Computed values

- rhombohedral NbLaCa2O6 [R-3, no. 148]: MACE-MPA-0+D3(BJ) (machine-learned potential) G_VRH 56.27 GPa, Young's modulus (Voigt–Reuss–Hill average) 146.6 GPa, C11 234.7 GPa, C12 109.2 GPa, C13 69.74 GPa, C33 173.4 GPa
- RbTlHfF6 [P312]: PET-MAD-S 1.6 (machine-learned potential) G_VRH 7.11 GPa, Young's modulus (Voigt–Reuss–Hill average) 18.97 GPa, C11 45.41 GPa, C12 32.46 GPa, C13 11.91 GPa, C33 14.11 GPa
- tetragonal Cd4SSe2Te [I-42m, no. 121]: PET-MAD-S 1.6+D3(BJ) (machine-learned potential) G_VRH 13.97 GPa, Young's modulus (Voigt–Reuss–Hill average) 38.32 GPa, C11 59.89 GPa, C12 44.24 GPa, C13 44.43 GPa, C33 59.99 GPa
- monoclinic VHfSi2O7 [C2, no. 5]: HISS G_VRH 82.73 GPa, Young's modulus (Voigt–Reuss–Hill average) 213.7 GPa, max. atomic spin moment m_s 2.460 μ_B, Poisson's ratio from the Hill-averaged bulk and shear moduli 0.291, speed of sound (longitudinal, polycrystalline) 7.358 km/s, polycrystalline shear wave velocity 3.993 km/s
- rhombohedral Pt3Ba [R-3m, no. 166]: HSE06 G_VRH 34.76 GPa, Young's modulus (Voigt–Reuss–Hill average) 92.19 GPa, C11 287.9 GPa, C12 75.78 GPa, C13 4.61 GPa, C33 133.2 GPa
- rhombohedral LuNa3F6 [R3, no. 146]: PET-MAD-S 1.6+D3(BJ) (machine-learned potential) G_VRH 20.97 GPa, Young's modulus (Voigt–Reuss–Hill average) 55.40 GPa, C11 84.95 GPa, C12 46.34 GPa, C13 36.70 GPa, C33 63.52 GPa
- rhombohedral VW3C2N2 [R-3m, no. 166]: PET-OMat-S (machine-learned potential) G_VRH 120.1 GPa, Young's modulus (Voigt–Reuss–Hill average) 319.1 GPa, C11 484.6 GPa, C12 217.7 GPa, C13 252.7 GPa, C33 387.2 GPa
- Be2Cd2HgSe5 [R3m]: PET-OMat-S+D3(BJ) (machine-learned potential) G_VRH 18.43 GPa, Young's modulus (Voigt–Reuss–Hill average) 49.76 GPa, C11 74.68 GPa, C12 37.07 GPa, C13 40.53 GPa, C33 125.8 GPa
- NaSr2RbCl6 [R3]: PET-OMAD-S (machine-learned potential) G_VRH 9.78 GPa, Young's modulus (Voigt–Reuss–Hill average) 25.43 GPa, C11 33.90 GPa, C12 19.90 GPa, C13 13.47 GPa, C33 30.28 GPa
- tetragonal SnCd2SiAs4 [I-4, no. 82]: PET-OMAD-S (machine-learned potential) G_VRH 25.83 GPa, Young's modulus (Voigt–Reuss–Hill average) 67.53 GPa, largest normal-mode wavenumber at the simulation cell's Brillouin-zone center 365.3 cm⁻¹, energy of mixing ΔE_mix (reference states: CdSiAs2 and CdSnAs2, both in space group I-42d) 2.295 meV per atom, Poisson's ratio from the Hill-averaged bulk and shear moduli 0.307, speed of sound (longitudinal, polycrystalline) 4.148 km/s
- rhombohedral RhLi2CsCl6 [R-3, no. 148]: MACE-MPA-0 (machine-learned potential) G_VRH 8.53 GPa, Young's modulus (Voigt–Reuss–Hill average) 21.95 GPa, C11 30.39 GPa, C12 10.30 GPa, C13 9.09 GPa, C33 36.83 GPa
- MgSrZn2O4 [I-42m]: SevenNet-l3i5 (machine-learned potential) G_VRH 29.59 GPa, Young's modulus (Voigt–Reuss–Hill average) 79.25 GPa, C11 206.7 GPa, C12 88.20 GPa, C13 79.61 GPa, C33 62.28 GPa
- tetragonal AuVTi2 [P4/mmm, no. 123]: SevenNet-0 (machine-learned potential) G_VRH 31.72 GPa, Young's modulus (Voigt–Reuss–Hill average) 87.70 GPa, C11 159.7 GPa, C12 105.6 GPa, C13 111.3 GPa, C33 144.2 GPa
- orthorhombic TiWC2 [Amm2, no. 38]: PET-OMat-S (machine-learned potential) G_VRH 146.1 GPa, Young's modulus (Voigt–Reuss–Hill average) 372.5 GPa, Poisson's ratio from the Hill-averaged bulk and shear moduli 0.275, speed of sound (longitudinal, polycrystalline) 6.843 km/s, polycrystalline shear wave velocity 3.811 km/s, θ_D from the mean sound velocity 576.0 K
- Lu2HfIr3Co3In3 [Imm2]: PET-OMat-S (machine-learned potential) (remark: not the ground state) G_VRH 58.19 GPa, Young's modulus (Voigt–Reuss–Hill average) 153.9 GPa, largest normal-mode wavenumber at the simulation cell's Brillouin-zone center 185.5 cm⁻¹, energy of mixing ΔE_mix (reference states: LuIrCoIn and HfIrCoIn, both in space group F-43m) -11.18 meV per atom, Poisson's ratio from the Hill-averaged bulk and shear moduli 0.322, speed of sound (longitudinal, polycrystalline) 4.080 km/s
- trigonal RuZrBr6 [P31m, no. 157]: rVV10 G_VRH 9.75 GPa, Young's modulus (Voigt–Reuss–Hill average) 24.81 GPa, C11 27.98 GPa, C12 8.30 GPa, C13 9.47 GPa
- orthorhombic AlVNb2N2 [Imm2, no. 44]: PBEsol G_VRH 92.85 GPa, Young's modulus (Voigt–Reuss–Hill average) 242.7 GPa, direction-averaged Drude plasma frequency 3.341 eV, direction-averaged resistivity scaling figure of merit (ρ_0λ) 15.11 10⁻¹⁶ Ω m², Poisson's ratio from the Hill-averaged bulk and shear moduli 0.307, speed of sound (longitudinal, polycrystalline) 7.126 km/s
- rhombohedral BiIn2LiI6 [R3, no. 146]: PET-MAD-S 1.6 (machine-learned potential) G_VRH 3.64 GPa, Young's modulus (Voigt–Reuss–Hill average) 9.55 GPa, C11 15.91 GPa, C12 8.80 GPa, C13 4.31 GPa, C33 11.71 GPa
- LiAgGa2Se4 [I-4]: MACE-MPA-0+D3(BJ) (machine-learned potential) G_VRH 15.29 GPa, Young's modulus (Voigt–Reuss–Hill average) 41.24 GPa, largest normal-mode wavenumber at the simulation cell's Brillouin-zone center 356.0 cm⁻¹, energy of mixing ΔE_mix (reference states: AgGaSe2 and LiGaSe2, both in space group I-42d) 2.971 meV per atom, Poisson's ratio from the Hill-averaged bulk and shear moduli 0.349, speed of sound (longitudinal, polycrystalline) 3.633 km/s
- ScIn2AlN4 [R3m]: PET-MAD-S 1.6+D3(BJ) (machine-learned potential) G_VRH 128.1 GPa, Young's modulus (Voigt–Reuss–Hill average) 320.9 GPa, C11 404.5 GPa, C12 143.4 GPa, C13 101.1 GPa, C33 445.2 GPa
- tetragonal Ag4Mg2Sr5Ba [I4/mmm, no. 139]: PET-MAD-S 1.6 (machine-learned potential) G_VRH 13.44 GPa, Young's modulus (Voigt–Reuss–Hill average) 34.69 GPa, largest normal-mode wavenumber at the simulation cell's Brillouin-zone center 170.2 cm⁻¹, energy of mixing ΔE_mix (reference states: Ba3MgAg2 and Sr3MgAg2, both in space group P4/mmm) 0.618 meV per atom, Poisson's ratio from the Hill-averaged bulk and shear moduli 0.291, speed of sound (longitudinal, polycrystalline) 3.178 km/s
- Al2TeSe4 [I4/m]: PET-MAD-S 1.6 (machine-learned potential) G_VRH 20.64 GPa, Young's modulus (Voigt–Reuss–Hill average) 47.57 GPa, C11 47.49 GPa, C12 -4.18 GPa, C13 13.93 GPa, C33 80.47 GPa
- monoclinic Ag2LiPd3O6 [P2/m, no. 10]: SevenNet-0 (machine-learned potential) G_VRH 23.91 GPa, Young's modulus (Voigt–Reuss–Hill average) 66.58 GPa, Poisson's ratio from the Hill-averaged bulk and shear moduli 0.392, speed of sound (longitudinal, polycrystalline) 4.507 km/s, polycrystalline shear wave velocity 1.899 km/s, θ_D from the mean sound velocity 269.7 K
- tetragonal AuCa2SrN [P4/mmm, no. 123]: PET-OMAD-S (machine-learned potential) G_VRH 28.55 GPa, Young's modulus (Voigt–Reuss–Hill average) 72.32 GPa, C11 107.5 GPa, C12 30.37 GPa, C13 23.91 GPa, C33 94.82 GPa
- TaV5Pd4 [Cmmm]: PET-MAD-S 1.6 (machine-learned potential) G_VRH 56.30 GPa, Young's modulus (Voigt–Reuss–Hill average) 152.0 GPa, largest normal-mode wavenumber at the simulation cell's Brillouin-zone center 280.3 cm⁻¹, energy of mixing ΔE_mix (reference states: Ta3Pd2 and V3Pd2, both in space group I4/mmm) 49.25 meV per atom, Poisson's ratio from the Hill-averaged bulk and shear moduli 0.350, speed of sound (longitudinal, polycrystalline) 4.962 km/s
- 3R β-CuCNS [R3m]: r2SCAN G_VRH 16.42 GPa, Young's modulus (Voigt–Reuss–Hill average) 44.64 GPa, C11 57.39 GPa, C12 33.51 GPa, C13 34.71 GPa
- Zn4SeTe3 [Amm2]: PET-OMAD-S (machine-learned potential) G_VRH 23.41 GPa, Young's modulus (Voigt–Reuss–Hill average) 60.96 GPa, Poisson's ratio from the Hill-averaged bulk and shear moduli 0.302, speed of sound (longitudinal, polycrystalline) 3.823 km/s, polycrystalline shear wave velocity 2.035 km/s, θ_D from the mean sound velocity 226.9 K
- rhombohedral SiBiSe3 [R-3, no. 148]: BEEF-vdW G_VRH 8.55 GPa, Young's modulus (Voigt–Reuss–Hill average) 22.11 GPa, C11 62.15 GPa, C12 23.33 GPa, C13 5.14 GPa
- triclinic K3RbI4Br2Cl2 [P1, no. 1]: r2SCAN G_VRH 3.81 GPa, Young's modulus (Voigt–Reuss–Hill average) 10.30 GPa, largest normal-mode wavenumber at the simulation cell's Brillouin-zone center 186.0 cm⁻¹, energy of mixing ΔE_mix (reference states: Rb2I2BrCl and K2I2BrCl, both in space group Cm) -0.537 meV per atom, Poisson's ratio from the Hill-averaged bulk and shear moduli 0.350, speed of sound (longitudinal, polycrystalline) 2.275 km/s
- rhombohedral Pt2NiIr2 [R-3m, no. 166]: PET-OMat-S (machine-learned potential) G_VRH 114.5 GPa, Young's modulus (Voigt–Reuss–Hill average) 299.8 GPa, C11 442.4 GPa, C12 197.0 GPa, C13 166.2 GPa, C33 422.4 GPa
- GdSH [P63/mmc]: PET-OMat-S (machine-learned potential) G_VRH 61.18 GPa, Young's modulus (Voigt–Reuss–Hill average) 150.5 GPa, C11 187.1 GPa, C12 53.80 GPa, C13 48.02 GPa, C33 163.6 GPa
- tetragonal Cd2AsCl [I-42d, no. 122]: PBEsol G_VRH 8.41 GPa, Young's modulus (Voigt–Reuss–Hill average) 23.37 GPa, C11 37.19 GPa, C12 33.26 GPa, C13 32.06 GPa